Simulation summary

the aqueous oxidation of the Ge-Si bond of Ge(OH)F2-SiH3 (a cluster model of SiGe) by HO2⁻, 3 further explicit waters, etchant at 1 mol/L, multistep oxidation by ωB97M-V/C-PCM//B3LYP-D4 (remark: this method missed its lab check; the change with temperature is unreliable; ωB97M-V's barriers for Ge and SiGe are far above those from measured etch rates) → log10 of the Eyring rate per bond in s⁻¹ (80 °C, 1 mol/L of etchant) 0.4